Computed values

We ran r2SCAN+rVV10 on rescaled rev-vdW-DF2 geometries on inward hopping of O at the Si termination of TaSi2(10-12) (most weakly bound atom of a 9.8 atoms/nm² O adlayer (10 per cell), the rest remaining adsorbed, from its most stable subsurface site within 2.15 Å of the surface to its most stable site at a depth of 2.15–4.3 Å) (remark: not checked against measurements; the saddle leads to a state with a displaced host atom) and found that its overall barrier (without zero-point energy) is 4.20 eV. We ran ωB97M-V//r2SCAN+rVV10 on the reaction O-H* + O-Ti(OiPr)3* → (O)2Ti(OiPr)2* + iPrOH (later ligand exchange; following O-H* + Ti(OiPr)4 → O-Ti(OiPr)3* + iPrOH; the grafted Ti is bonded to two O and one OH of the surface) on amorphous Ta2O5 with 4.7 OH per nm² (1.27 nm² cell) (remark: r2SCAN+rVV10 missed its lab check on barriers; one patch of a glass that a learned potential made; the path ends above the lowest product, and the step's own rise may be far lower) and found that its overall barrier (largest rise from any state to a later one, desorption included) is 1.90 eV. We ran RPBE on rescaled rev-vdW-DF2 geometries on S penetration into γ-TiAl through its Al-terminated (110) surface (indices of the four-atom cell, 1.5 S atoms/nm², from its most stable site up to 2.15 Å deep to that 2.15 to 5 Å deep) (remark: not checked against measurements; metastable, as a structure with a displaced host atom lies lower) and found that its overall barrier (without zero-point energy) is 2.29 eV. When the reaction O-H* + (O)2MoF4* → (O)3MoF3* + HF (later ligand exchange; following O-H* + MoF6 → O-MoF5* + HF and then O-H* + O-MoF5* → (O)2MoF4* + HF; the grafted Mo is bonded to two O and one OH of the surface) on (0001)-oriented α-Al2O3 with a hydroxylated surface, 15.3 bridge-bonded OH per nm² (1.37 nm² surface cell) is calculated with RPBE//r2SCAN+rVV10 (remark: r2SCAN+rVV10 missed its lab check on barriers; the path ends above the lowest product, and the step's own rise may be far lower), the overall barrier (largest rise from any state to a later one, desorption included) is 0.61 eV. When the reaction O-H* + WF6 → O-WF5* + HF (first ligand exchange) on hydroxylated monoclinic HfO2(-111), with 2.3 terminal OH, 2.3 bridging OH and 2.3 H2O per nm² (1.31 nm² supercell) is calculated with RPBE//r2SCAN+rVV10 (remark: r2SCAN+rVV10 missed its lab check on barriers; a higher saddle may lie on the way; other bonds change too), the overall barrier (largest rise from any state to a later one, desorption included) is 0.82 eV. When O diffusion into the stepped Ir(211) surface (most weakly bound atom of a 5.5 atoms/nm² O adlayer (4 per cell), the rest remaining adsorbed, from its most stable subsurface site within 2.15 Å of the surface to its most stable site at a depth of 2.15–4.3 Å) is calculated with r2SCAN+rVV10 on rescaled rev-vdW-DF2 geometries (remark: not checked against measurements), the overall barrier (without zero-point energy) is 3.45 eV. We ran RPBE on rescaled rev-vdW-DF2 geometries on inward hopping of H at the Sc termination of ScSi(010) (a, b, c with c < a < b, 10.3 atoms of H per nm² adsorbed (6 per cell), weakest-bound atom's move from its most favourable surface site to its most favourable site at most 2.15 Å below the surface, the others remaining on the surface) (remark: not checked against measurements) and found that its overall barrier (without zero-point energy) is 0.99 eV. We ran HSE06-D3(BJ)//r2SCAN+rVV10 on the etch step *OH + *OH → *O + H2O(g) (H2O forming from OH and a neighbouring OH; once the site has reacted with 2 HF) on bare (110) surface of rutile SnO2 (1.29 nm² surface cell) (remark: not checked against measurements; a better way to the gas may need less; sensitive to the slab's thickness; the initial surface may have a lower form) and found that its overall barrier (largest rise from any state to a later one, desorption included) is 3.57 eV.